Computed values

- HCHO* → HCO* + H* on Ru(0001) precovered with 2.9 PF3/nm², slab cell with a surface area of 1.02 nm²: RPBE//rev-vdW-DF2 (remark: not checked against measurements) ΔE_rxn (species adsorbed separately) -0.33 eV
- cleavage of SiH3Cl* into SiH3* and Cl* on the (111) face of Ni/Si-terminated NiSi predosed with 1.9 acac per square nanometre, 1.54 nm² cell, acac: acetylacetonate: r²SCAN+rVV10//rev-vdW-DF2 (remark: not checked against measurements) ΔE_rxn (species adsorbed separately) -1.28 eV
- Pd at the Σ27 (115)[1-10] symmetric tilt grain boundary in fcc Cu, most stable site, one solute atom per 1.00 nm²: DFT (r2SCAN) d_min(Pd-Cu) at the Pd solute 2.57 Å, Q_Bader(Pd solute) -0.36 e, V_Vor(Pd solute) 13.1 Å3
- alpha-Al2O3 (space group R-3c), Ca on Al's site next to Zr on Al's site, charge -1, spin 1/2, about C3 symmetry, nucleus: Al with 6 O at 1.84 to 2.01 Å, 3.53 Å from the atom with the most spin, mean of 3 alike: hybrid DFT (HSE06) (remark: the isotropic part lacks core polarization) aluminum-27 A-tensor principal value closest to zero 3.26 MHz, intermediate-magnitude principal value of the ²⁷Al hyperfine tensor 3.44 MHz, principal ²⁷Al hyperfine coupling of largest magnitude 5.15 MHz
- dimerized Ge(100)-(2×1) with one terminal Ge-H bond per dimer atom, etch step (*Ge)2(*GeH)Ge(OH) + H2O(g) → (*Ge)2Ge(OH)2 + *GeH2 (H2O breaking the Ge-Ge dimer bond), A_cell = 1.28 nm²: HSE06-D3(BJ)//r²SCAN+rVV10 (remark: r2SCAN+rVV10 missed its lab check on barriers) energy barrier from the adsorbed reactants to the transition state 1.30 eV, ETS (relative to separated reactants) 0.84 eV, Ea (reverse) 0.99 eV
- interstitial hydrogen in amorphous indium gallium zinc oxide (In:Ga:Zn = 3:1:2), mean over samples: HSE06 + transition-state theory with r²SCAN prefactors (remark: a learned potential made the glass; the activation energy is too high, to judge by measurements) log10 D (cm²/s) at 100 °C, q = +1 -17.6
- gallium nitride, complex formed by a Zn dopant on a Ga site and a Zn dopant on a Ga site, charge 0, spin 1, about Cs symmetry, nucleus: Ga with 4 N at 1.93 to 1.95 Å, 1.93 Å from the atom with the most spin: hybrid DFT (HSE06) (remark: probably depends on the cell's size; the sign means little, as η is near 1) ⁶⁹Ga quadrupolar coupling constant CQ 3.21 MHz, η 0.90
- aminated m-HfO2(001) surface with bridging NH2 and bridging OH coverages of 3.8 and 3.8 nm⁻², respectively, C atom (bonded to H and 2 O) of intact adsorbed HCOOH, surface coverage 0.95 nm⁻²: r²SCAN ΔSCF on r²SCAN+rVV10 geometries (remark: not checked against measurements; the surface is metastable, as it has a lower form; at best metastable, as a reacted form is lower; less sure, as electrons probably drifted into a level that the hole pulls down) C 1s core-level shift relative to C bonded to H and 2 O in gas-phase HCOOH -1.71 eV, ΔBE_final(C 1s) vs. C bonded to H and 2 O in gas-phase HCOOH -2.25 eV